{"compound": "LiMnBi", "space_group": "P4/nmm", "method": "WC", "remark": "not the ground state", "average DOS within approximately ±0.2 eV of the Fermi level [states/eV per atom]": 0.645, "spin polarisation of the electronic states near the Fermi level [%]": -42.20, "largest on-site spin moment [Bohr magnetons]": 4.238}
{"compound": "Pt₄GeSi", "space_group": "P4/mmm", "method": "DFT (PBEsol)", "average DOS within approximately ±0.2 eV of the Fermi level [states/eV per atom]": 0.261}
{"compound": "Ir₃AgCu₄", "space_group": "Cm", "system": "+1% biaxial strain parallel to (001), zero out-of-plane strain", "method": "DFT (PBEsol)", "average DOS within approximately ±0.2 eV of the Fermi level [states/eV per atom]": 1.072, "total energy per atom referenced to zero strain [meV per atom]": 4.038, "direction-averaged in-plane stress σip (positive for tension) [GPa]": 4.656}
{"compound": "CoCrRhSe₄", "space_group": "Cm", "method": "DFT (r2SCAN)", "average DOS within approximately ±0.2 eV of the Fermi level [states/eV per atom]": 0.363, "spin polarisation of the electronic states near the Fermi level [%]": 53.73, "largest on-site spin moment [Bohr magnetons]": 3.158}
{"compound": "DyIrAl2", "space_group": "Cmcm", "system": "on the lattice of DyNiAl2", "method": "DFT (PBEsol)", "average DOS within approximately ±0.2 eV of the Fermi level [states/eV per atom]": 2.208, "spin polarisation of the electronic states near the Fermi level [%]": -67.95, "largest on-site spin moment [Bohr magnetons]": 4.755}
{"compound": "TaW₂N₃", "space_group": "R32", "method": "DFT (r2SCAN)", "average DOS within approximately ±0.2 eV of the Fermi level [states/eV per atom]": 0.456, "Hill-averaged shear modulus GH [GPa]": 199.5, "E_Hill [GPa]": 510.4, "c11 [GPa]": 662.3, "c12 [GPa]": 201.1, "c13 [GPa]": 250.7}
{"compound": "Nb₆NiAu", "space_group": "Pm3̄", "method": "HISS+SOC", "average DOS within approximately ±0.2 eV of the Fermi level [states/eV per atom]": 1.014}
{"compound": "Pt5Au", "space_group": "P4/mmm", "method": "MS0", "average DOS within approximately ±0.2 eV of the Fermi level [states/eV per atom]": 1.362}